tetragonal RhTiZr (space group P4/nmm, tetragonal) / HSE / V/N 17.1 Å^3/atom
tetragonal TiGeO₄ (space group I-4m2, tetragonal), (110)-plane biaxial strain: -1.2% / optB88-vdW / V/N 11.2 Å^3/atom